First-principles data

compound, symmetry, method, result, experimental value
terbium iron garnet (Fe₅Tb₃O₁₂), -, r2SCAN+U, density 6.58 g/cm^3; decomposition energy ΔEd (compound minus competing phases) -2 meV per atom, "density 6.55 g/cm³ (garnet, X-ray density)"
CrFeTeO₆, P-42₁m, r2SCAN+U, density 5.76 g/cm^3; decomposition energy ΔEd (compound minus competing phases) 1 meV per atom, -
ordered Fe₃Sn₀.₉₃₇₅Ge₀.₀₆₂₅, Fmm2, DFT-r2SCAN, density 8.38 g/cm^3; decomposition energy ΔEd (compound minus competing phases) 70 meV per atom; cohesive energy per atom 4.26 eV atom⁻¹; density of states at the Fermi energy 0.55 per eV per atom, -
Mg2MnWO6, P-1, r2SCAN+U, density 5.65 g/cm^3; decomposition energy ΔEd (compound minus competing phases) 36 meV per atom, -
Si2Se, Pmmn, optB86b-vdW, density 3.40 g/cm^3; decomposition energy ΔEd (compound minus competing phases) 135 meV per atom, -
Cu₃PdCa₄, Pm, DFT-r2SCAN, density 4.03 g/cm^3; decomposition energy ΔEd (compound minus competing phases) 8 meV per atom; cohesive energy per atom 3.28 eV atom⁻¹; density of states at the Fermi energy 0.45 per eV per atom, -
InCs₃O₃, P2₁/c, DFT-r2SCAN, density 5.27 g/cm^3; decomposition energy ΔEd (compound minus competing phases) -21 meV per atom; cohesive energy per atom 3.37 eV atom⁻¹, -
Nb₁₅In₁₆PdO₄₈, P1, r2SCAN+rVV10, density 5.38 g/cm^3; decomposition energy ΔEd (compound minus competing phases) 160 meV per atom; cohesive energy per atom 5.79 eV atom⁻¹; density of states at the Fermi energy 0.06 per eV per atom, -
AlGa₄Fe, I4/mcm, DFT-r2SCAN, density 6.34 g/cm^3; decomposition energy ΔEd (compound minus competing phases) 49 meV per atom; cohesive energy per atom 3.32 eV atom⁻¹; density of states at the Fermi energy 0.33 per eV per atom, -
rocksalt MgSe, -, r2SCAN+rVV10, density 4.23 g/cm^3; decomposition energy ΔEd (compound minus competing phases) -720 meV per atom; cohesive energy per atom 3.73 eV atom⁻¹, density 4.21 g/cm³ (rock salt); MgSe (phase not stated): cohesive energy 662 kJ/mol (heats of formation)
Pt₉Tb₂Ge₃, C2/c, DFT-r2SCAN, density 16.19 g/cm^3; decomposition energy ΔEd (compound minus competing phases) 12 meV per atom; density of states at the Fermi energy 0.35 per eV per atom, -
Ti₄FeS₈, C2/m, DFT-r2SCAN, density 3.57 g/cm^3; decomposition energy ΔEd (compound minus competing phases) -4 meV per atom; cohesive energy per atom 5.04 eV atom⁻¹; density of states at the Fermi energy 0.44 per eV per atom, -
Al₅C₃N, P6₃/mmc, DFT-r2SCAN, density 3.08 g/cm^3; decomposition energy ΔEd (compound minus competing phases) 47 meV per atom; cohesive energy per atom 5.55 eV atom⁻¹, "Al5C3N (P63mc): density 3.039 g/cm³ (X-ray density, X-ray diffraction)"
W₄Nb₅, I4/mmm, DFT-r2SCAN, density 13.06 g/cm^3; decomposition energy ΔEd (compound minus competing phases) 14 meV per atom; cohesive energy per atom 7.15 eV atom⁻¹; density of states at the Fermi energy 0.70 per eV per atom, -
Al₄PdSi, R-3m, DFT-r2SCAN, density 3.85 g/cm^3; decomposition energy ΔEd (compound minus competing phases) 29 meV per atom; cohesive energy per atom 4.17 eV atom⁻¹; density of states at the Fermi energy 0.29 per eV per atom, -
Rh₂ZrY, Fm-3m, DFT-r2SCAN, density 8.56 g/cm^3; cohesive energy per atom 5.98 eV atom⁻¹; density of states at the Fermi energy 0.757 per eV per atom, -
ordered AuIn₀.₅Ga₀.₅, P2₁/m, DFT-r2SCAN, density 12.31 g/cm^3; decomposition energy ΔEd (compound minus competing phases) 24 meV per atom; cohesive energy per atom 3.25 eV atom⁻¹; density of states at the Fermi energy 0.28 per eV per atom, -
Ta₁₅Zn₃₂SbO₇₂, P3, DFT-r2SCAN, density 7.70 g/cm^3; decomposition energy ΔEd (compound minus competing phases) 32 meV per atom; cohesive energy per atom 5.37 eV atom⁻¹, -
BaRh3Si2, Imma, DFT-r2SCAN, density 8.11 g/cm^3; decomposition energy ΔEd (compound minus competing phases) -43 meV per atom; cohesive energy per atom 5.49 eV atom⁻¹; density of states at the Fermi energy 0.33 per eV per atom, -
Pt₁₂Si₅, P4/n, DFT-r2SCAN, density 16.35 g/cm^3; decomposition energy ΔEd (compound minus competing phases) 92 meV per atom; cohesive energy per atom 5.99 eV atom⁻¹; density of states at the Fermi energy 0.31 per eV per atom, "density 16.83 g/cm³ (α, high-temperature, Pt12Si5 type)"
DyNd₇Se₈, Fm-3m, r2SCAN+rVV10, density 7.23 g/cm^3; decomposition energy ΔEd (compound minus competing phases) 4 meV per atom; density of states at the Fermi energy 0.45 per eV per atom, -
Sn₄CuCa₂₃O₃₂, Amm2, r2SCANh, density 3.85 g/cm^3; decomposition energy ΔEd (compound minus competing phases) 34 meV per atom, -
Co₂SrO₄, Pmmn, DFT-r2SCAN, density 5.58 g/cm^3; decomposition energy ΔEd (compound minus competing phases) -24 meV per atom; cohesive energy per atom 5.12 eV atom⁻¹, -
Nb7Ga24Pb, P4/mmm, DFT-r2SCAN, density 8.03 g/cm^3; decomposition energy ΔEd (compound minus competing phases) 114 meV per atom; cohesive energy per atom 3.82 eV atom⁻¹; density of states at the Fermi energy 0.24 per eV per atom, -